Computed values

When the (113) face of tetragonal Be7 Cd8 Mg1 P32 Sn16 (space group #81) is calculated with r2SCAN (remark: may be polar), the E<sub>surf</sub> is 0.88 J/m^2.
We ran r2SCAN on the (213) surface of Nb5Ge3 (space group I4/mcm) (remark: on (213), with the saddle 0.87 eV below the gas) and found that its activation barrier E<sub>a</sub> for dissociative adsorption of H<sub>2</sub>O(g) calculated with the r2SCAN functional is 0.00 eV.
We ran r2SCAN+rVV10 on hexagonal Mo2 Se1 Te3 (space group #194) and found that its volume is 24.5 Å^3/atom.
When orthorhombic Pb1 S2 Sn1 (space group #26) is calculated with optB86b-vdW, the magnetic moment per atom is 0.00 μ_B/atom.
We ran the study of adsorption in HSE06 (starting from r2SCAN+rVV10's structures) on the (102) face of tetragonal Hg1 Te4 Zn3 (space group #121) and found that its HSE06 ΔE<sub>ads</sub>(O) is 2.00 eV, its HSE06 ΔE<sub>ads</sub>(S) is 0.72 eV and its difference in adsorption energies (O minus S) at the HSE06 level is 1.275 eV.
When Ti6O2N3 (space group C2/m) is calculated with r2SCAN, the volume is 10.3 Å^3/atom.
We ran r2SCAN+U on monoclinic Al1 Li1 Ni3 O5 (space group #12) and found that its magnetic moment per atom is 0.00 μ_B/atom.
When orthorhombic Ge1 La4 Te3 (space group #65) is calculated with r2SCAN+rVV10, the elongation of the Wulff shape is 1.01, the Wulff shape flatness is 1.01, the area fraction of the dominant facet family in the Wulff shape is 66 %, the average surface energy of the equilibrium crystal shape is 0.66 J/m^2, the 5 nm particle formation energy is -1.504 eV atom⁻¹ and the sphericity (Wulff construction) is 0.81.
When Tl6SeS2 (space group P31m) is calculated with r2SCAN+rVV10, the bulk modulus B is 23 GPa.
We ran r2SCANh on cubic Ca7 In16 O32 Sr1 (space group #215) and found that its calculated band gap with SOC is 3.41 eV, its ρ<sub>calc</sub> is 5.65 g/cm³ and its energy relative to competing phases is 22 meV atom⁻¹.
When Sc12Ni6Al (space group Im-3) is calculated with r2SCAN+rVV10 (remark: the magnetic order is undecided), the magnetic moment per atom is 0.12 μ_B/atom.
We ran r2SCAN on the (010) face of orthorhombic Hf1 O4 Ti1 (space group #65) and found that its E<sub>vac</sub> − E<sub>VBM</sub> is 7.32 eV.